LC-ωPBE-D3(BJ)/SMD//B3LYP-D4 predicts that the reaction of H₃PO₄ with Ge(OH)₃–OSiH₃ (model compound for oxidized SiGe) that cleaves the Ge–O linkage in aqueous solution (3 added explicit waters, c(etchant) = 1 mol/L, along the associative path) (remark: this method missed its lab check) has a ΔG‡(25 °C, largest rise from reactants or any earlier minimum) of 40.6 kJ mol⁻¹ and a lg(k/s⁻¹) per bond from Eyring theory at 25 °C and c(etchant) = 1 mol/L of 5.7.
PBE0-D3(BJ)/SMD//B3LYP-D4 gives the aqueous cleavage of the Zn-O bond of Zn(OH)(H2O)2-OGa(OH)2(H2O) (a cluster model of an oxide of In, Ga, Zn or Sn, such as IGZO or ITO) by water (3 further explicit waters, in pure water, hydrolysis) (remark: this method missed its lab check; the metal has fewer neighbors than in many solids, so may react far more easily than its film; the metal may hold too few waters; ωB97M-V's barriers on metals are below measured ones; forms with a further bridge, which can be much lower, were left out) a ΔG‡(25 °C, largest rise from reactants or any earlier minimum) of 38.5 kJ mol⁻¹ and a base-10 logarithm of the per-bond Eyring rate (s⁻¹) in neat water at 25 °C of 6.1.
PBE0-D3(BJ)/SMD//B3LYP-D4 gives the cleavage of the Nb–O bond by aqueous OH⁻ in the NbO(OH)₂-ONbO(OH)₂ cluster model of Nb₂O₅ (hydrolysis reaction, 3 additional explicit waters, etchant concentration 1 mol/L) (remark: this method missed its lab check; the metal has fewer neighbors than in many solids, so may react far more easily than its film; the metal may hold too few waters; ωB97M-V's barriers on metals are below measured ones; forms with a further bridge, which can be much lower, were left out) a ΔG‡(25 °C, largest rise from reactants or any earlier minimum) of 44.2 kJ mol⁻¹ and a lg(k/s⁻¹) per bond from Eyring theory at 25 °C and c(etchant) = 1 mol/L of 5.0.
r2SCAN-D4/SMD//B3LYP-D4 predicts that the cleavage of the Si–N bond by aqueous HF₂⁻ in the Si(OH)₃-NHCH₃ cluster model of SiCN (3 added explicit waters, c(etchant) = 1 mol/L, along the associative path) (remark: this method missed its lab check; ωB97M-V's Si-N barriers are far below those from measured etch rates) has a ΔG‡(25 °C, largest rise from reactants or any earlier minimum) of 25.1 kJ mol⁻¹ and a lg(k/s⁻¹) per bond from Eyring theory at 25 °C and c(etchant) = 1 mol/L of 8.4.
DLPNO-CCSD(T)/CBS//B3LYP-D4 plus ωB97M-V/SMD solvation gives the aqueous oxidation of the Si-Si bond of SiH3-SiH3 (a cluster model of silicon) by H2O2 with F⁻ (stepwise oxidation by 1 molar preassociated etchant with 3 added explicit waters) (remark: this method missed its lab check) a ΔG‡(25 °C, largest rise from reactants or any earlier minimum) of 98.8 kJ mol⁻¹ and a log10 of the reaction rate per bond in 1/s from the Eyring equation at 25 °C with the preassociated etchant complex at 1 M of -4.5.
LC-ωPBE-D3(BJ)/SMD//B3LYP-D4 predicts that hydrolytic cleavage of the germanium–silicon bond of the SiGe model compound GeH₂(SiH₃)-SiH₃ facilitated by aqueous HF (3 extra explicit H2O, [etchant] = 1 M, direct route, no adduct) (remark: this method missed its lab check; ωB97M-V's barriers for Ge and SiGe are far above those from measured etch rates) has a ΔG‡(25 °C, largest rise from reactants or any earlier minimum) of 190.6 kJ mol⁻¹ and a lg(k/s⁻¹) per bond from Eyring theory at 25 °C and c(etchant) = 1 mol/L of -20.6.
PBE0-D3(BJ)/SMD//B3LYP-D4 predicts that the aqueous oxidation of the Si-Si bond of Si(SiH3)2(OH)-SiH3 (a cluster model of silicon) by HOCl (3 further explicit waters, etchant at 1 mol/L, an alternative to the lowest path found, multistep oxidation) (remark: this method missed its lab check) has a ΔG‡(25 °C, largest rise from reactants or any earlier minimum) of 79.1 kJ mol⁻¹.
PBE0-D3(BJ)/SMD//B3LYP-D4 predicts that the aqueous-phase reaction of OH⁻ with Si(SiH₃)₃-SiH₃ (Si cluster model) that breaks the Si-Si bond (3 extra explicit H2O, [etchant] = 1 M, direct route, no adduct) (remark: this method missed its lab check) has a ΔG‡(25 °C, largest rise from reactants or any earlier minimum) of 73.9 kJ mol⁻¹ and a lg(k/s⁻¹) per bond from Eyring theory at 25 °C and c(etchant) = 1 mol/L of -0.1.
r2SCAN-D4/SMD//B3LYP-D4 predicts that the combined attack of HF and H₃O⁺ on a Si(NH₂)₃-N(CH₃)₂ cluster representing SiCN with Si–N bond rupture in aqueous medium (extra explicit H2O: 3, etchant: 1 mol/L, preassociated, mechanism: associative, path: alternative to lowest found) (remark: this method missed its lab check; ωB97M-V's Si-N barriers are far below those from measured etch rates) has a ΔG‡(25 °C, largest rise from reactants or any earlier minimum) of 44.6 kJ mol⁻¹.
ωB97M-V/C-PCM//B3LYP-D4 gives Si-H bond oxidation by aqueous HO₂⁻ (SiGe cluster model Si(GeH₃)F₂-H) (stepwise oxidative pathway, 1 M etchant, 3 added explicit waters) (remark: this method missed its lab check; probably too high, as this functional overestimates saddles with a long O-O bond) a ΔG‡(25 °C, largest rise from reactants or any earlier minimum) of 80.9 kJ mol⁻¹ and a lg(k/s⁻¹) per bond from Eyring theory at 25 °C and c(etchant) = 1 mol/L of -1.4.
ωB97M-V/C-PCM//B3LYP-D4 gives P–O scission by OH⁻(aq) in PO(OH)₂-OPO(OH)₂ (PSG cluster model) (3 additional explicit H₂O, etchant at 1 mol L⁻¹, alternative pathway (direct, no adduct) rather than the lowest found) (remark: this method missed its lab check) a ΔG‡(25 °C, largest rise from reactants or any earlier minimum) of 117.0 kJ mol⁻¹.
r2SCAN-D4/SMD//B3LYP-D4 gives the cleavage of the Si–Si bond in the Si cluster model Si(OH)₃-SiH₃ by HCl in water (3 extra explicit H2O, [preassociated etchant] = 1 M, direct route, no adduct) (remark: this method missed its lab check) a ΔG‡(25 °C, largest rise from reactants or any earlier minimum) of 125.2 kJ mol⁻¹ and a log10 of the reaction rate per bond in 1/s from the Eyring equation at 25 °C with the preassociated etchant complex at 1 M of -9.1.